crystal & symmetry & system & theory & remark & result \\
\hline
Pb₃S₂Se(100) & P2₁/m & t_film = 14.6 Å & WC & - & theoretical minimum direct band gap 0.694 eV \\
Li₈N₂Te & I4₁md & Bi on the Te site, 1 of 4 replaced & optPBE-vdW & doubtful: the moment doesn't fit the electron count, so bands are partly filled on this k-mesh & total spin moment ms of the cell 0.562 Bohr magnetons; highest spin moment of any atom 0.079 Bohr magnetons \\